DFT results

[HISS] cubic yttrium sesquioxide, Hf on the Y site, 6-coordinate Y site, mean Y–O bond length 2.28 Å, spin-only moments 1 μB (charge 0) and 0 μB (charge -1), charge 0 in a higher-lying local minimum (remark: a lower electronic state was found; the host also self-traps holes; such values missed their lab check): vertical photoluminescence energy for hole capture at charge -1 = 4.74 eV